First-principles data

DFT (PBEsol) predicts that cubic BaZrO<sub>3</sub> (initially R3m) has a relative energy vs. the Pm-3m polymorph of 0.00 meV/atom.